Computed values

Calculations on the point defect Ni_Cu (next to 2 Co and 10 Cu) in CoCu4 (C2/m, No. 12) (Ni doping level: 4.17%) with GGA-PBEsol yield an electronic density of states near the Fermi level (within about 0.4 eV) of 0.733 states/eV per atom, a spin polarization near E_F of -50.97 %, a net μ_spin per cell of 8.373 μB and a maximum atom-resolved spin moment of 1.394 μB. Calculations on FeLiN (P63mc, No. 186) with GGA-PBE (remark: doubtful: it includes the strain energy of another functional's geometry) yield a formation energy of -0.23 eV atom⁻¹. Calculations on Bi3S2Sb3Se4 (P3m1, No. 156) with r²SCAN+D3(BJ) yield a lattice parameter a of 4.096 Å and a c of 23.14 Å. With GGA-PBEsol, we obtain for the (11-20) surface of InAlO3 (R3m) (6.5 Å film) a theoretical band gap E_g of 1.74 eV. With SevenNet-0 (machine-learned potential), we obtain for AlO3Sc (C2/m, No. 12) a lowest zone-center optical phonon frequency (negative if imaginary) of 119.8 1/cm. Calculations on the point defect Cl_Se in ordered WS1.5Se0.5 (P-6m2, No. 187) (Cl doping level: 25%) with r²SCAN+rVV10 (remark: doubtful) yield a net μ_spin per cell of 0.188 μB and a maximum atom-resolved spin moment of 0.154 μB. With DFT-LDA, we obtain for the point defect Li_i^0 in calcite CCaO3 (R-3c, No. 167) (calculated in a cell of 40 atoms) a net μ_spin per cell of 1 μB and a maximum atom-resolved spin moment of 0.275 μB. With HSE06@PBE, we obtain for AlGaO3(11-20) (R3c, No. 161) (9.9 Å thick layer) a valence band maximum below the vacuum level of 8.41 eV.